Simulation summary

r2SCAN meta-GGA gives PtSmF7 [P2_1/c] an electron effective mass in a direction tilted 12 degrees from the c axis of 4.4 m_e, an effective electron mass at 12° to the a* axis of 15 m_e and a me*[010] of 22 m_e.
r²SCAN+rVV10 predicts that BeRb2Cl4 [P2_1/m] has a m*_DOS (electrons) of 0.43 m_e, an electron effective density of states (Nc) at 300 K of 7e+18 cm^-3, an energy distance from the lowest conduction band to the next of 1.40 eV, a hole effective mass of 2.1 m_e, a mh* (DOS) of 6.9 m_e and an effective density of states at the valence band edge at 300 K of 4.6e+20 cm^-3.
r²SCAN+rVV10 gives MgPuI6 [P-31m] a c-axis electron effective mass of 35 m_e.
r²SCAN+U+rVV10 predicts that MnP2F12 [P-1] has a mean Bader basin volume V_Bader of Mn of 10.0 Å³, a mean Bader basin volume V_Bader of P of 2.2 Å³ and a mean Bader basin volume V_Bader of F of 13.0 Å³.
r2SCAN meta-GGA gives In4Au4Ca3 [Immm] an energy width ΔE of the hyperbolic window of 0.00 eV and a mean ε2 over 800–2500 nm (interband only, no Drude term) of 42.
r²SCAN+rVV10 gives IrGdBr6 [C2] an E above hull of 50 meV/atom, a cohesive energy Ec of 3.80 eV atom⁻¹, a D_calc of 5.81 g/cm³ and an E_form (SOC) of -1.201 eV atom⁻¹.
r2SCAN meta-GGA predicts that ZnZr3Hf2 [P4/mmm] has a CIELAB lightness L* of 79, an a* coordinate in CIELAB color space of 0.00, a b* coordinate in CIELAB colour space of 8 and a CIE 1976 a,b chroma of 8.
r2SCAN meta-GGA gives CaLi2SiS4 [I-42m] a me* of 0.49 m_e.
HSE06 hybrid DFT gives Na6MnF8 [Fm-3m] a largest unsigned sphere-projected magnetic moment among manganese sites of 4.25 μB.
r2SCAN meta-GGA predicts that TcCeAsN [P4/nmm] has a volume of 17.5 A^3/atom.
r2SCAN meta-GGA gives BaAg3In2 [Cmcm] an interband imaginary permittivity ε″ at 0.5 eV of 75, an interband imaginary permittivity ε″ at 0.75 eV of 51, an interband imaginary permittivity ε″ at 1 eV of 39, an interband imaginary permittivity ε″ at 1.25 eV of 33, an interband imaginary permittivity ε″ at 1.5 eV of 21 and an interband imaginary permittivity ε″ at 2 eV of 14.
r²SCAN+U gives Tl2MgCoF6 [Fm-3m] a ΔHf of -2.65 eV atom⁻¹.
r²SCAN+rVV10 predicts that Ag2AlTe3 [Cc] (remark: metallic, and in good metals electrons carry most of the heat) has a bulk-to-shear modulus ratio of 6.30, a longitudinal sound velocity of 3.24 km/s, a transverse sound velocity of 1.17 km/s, an average acoustic velocity of 1.33 km/s, a Debye characteristic temperature of 127 K and a minimum lattice thermal conductivity of 0.32 W/(m K).
r²SCAN+rVV10 predicts that the 121Sb Mössbauer parameters of ZnKSb [P6_3/mmc] has a chemical isomer shift of antimony with respect to InSb of 1.39 mm/s, a signed quadrupole coupling constant (QCC) of Sb of 4.93 mm/s, an EFG tensor eigenvalue Vzz for Sb of -11.3 ×10²¹ V/m² and an EFG asymmetry parameter η at the Sb site of 0.00.
r²SCAN+rVV10 shifted to the HSE06 gap gives CuYBaTe2Se [Cmcm] a calculated onset–gap separation (E_onset − E_gap) of 0.62 eV, a photon energy hν at the 10 per micron onset of direct absorption of 2.97 eV, a direct-transition absorption coefficient α(589 nm) of 2.2 per μm and a limiting efficiency of a 0.5-micrometre-thick solar cell based on the direct absorption spectrum of 15.4 %.
r2SCAN meta-GGA predicts that ZnO [P3m1] has a slope of Eg versus pressure of 9.7 meV/GPa, a calculated V(dE_g/dV) of -1.45 eV, a calculated slope of the minimum direct gap vs. ln(V/V0) of -1.45 eV and a bulk modulus of 150 GPa. Experiment gives ZnO (P63mc) a bulk modulus of 139.9 GPa (ultrasonics). Experiment gives ZnO (wurtzite, P63mc) a pressure slope of the gap of 23.6 meV/GPa (powder, A-exciton ground state, micron-size particles, optical absorption).
r2SCAN meta-GGA gives Fe6IrGa [R-3m] a relative change in magnetic moment per unit volumetric strain, (dM/M)/(dV/V) of 0.58 and a bulk modulus of 179 GPa.
r2SCAN meta-GGA gives ordered Ba1.5Sr0.5Sn [Ibam] a volume of 44.4 A^3/atom.
r2SCAN meta-GGA gives PuCuF6 [P-1] an E above hull of 68 meV/atom, a cohesive energy Ec of 4.61 eV atom⁻¹, a D_calc of 5.93 g/cm³ and an E_form (SOC) of -3.075 eV atom⁻¹.
r²SCAN shifted to the HSE06 gap predicts that YGeSbO5 [Pbca] has a refractive index n (λ → ∞) of 1.99, an optical dielectric constant of 3.96, a n(589 nm) of 2.04, a long-wavelength birefringence of 0.018, a birefringence at 589 nm of 0.021 and a Vd of 30.
r²SCAN+rVV10 gives C10H14O4 [C2] a conduction-band effective mass along a of 3.6 m_e, a me*[010] of 4.0 m_e and an electron effective mass perpendicular to the ab plane of 28 m_e.
r2SCAN meta-GGA predicts that Ru4MnV5 [P4/mmm] has an electronic DOS at the Fermi energy of 0.91 per eV per atom.
r2SCAN meta-GGA gives Tl3F4 [R-3m] a mean Bader effective charge QB of Tl of 1.03 e and a mean Bader effective charge QB of F of -0.77 e.
r2SCAN meta-GGA predicts that AgCo2Sc3 [P4/mmm] has a relative change in magnetic moment per unit volumetric strain, (dM/M)/(dV/V) of 1.43 and a bulk modulus of 93.5 GPa.